Calculated properties

[GGA-PBE] NbReS2Se2 (R3m), +3% biaxial strain in the (0001) plane, other dimensions held (remark: doubtful: the average over energy may be far from the value at the Fermi level itself, and can even change the other way): average DOS within approximately ±0.2 eV of the Fermi level = 0.662 states/eV per atom
[GGA-PBE] rhombohedral perovskite KNbO3, biaxially strained by +1% in the (0001) plane: (0001) out-of-plane strain = -0.411 %